- O vacancy holding one H in amorphous In-Si oxide (In:Si = 14:1), site-averaged: DD-PBE0 (remark: a learned potential made the glass; not checked against measurements; only 6 of 12 sites gave a value) energy of reaction per H for incorporation of H from H2 gas into the vacancy, q = 0 before and +1 after filling, EF at CBM (negative = exothermic) -0.27 eV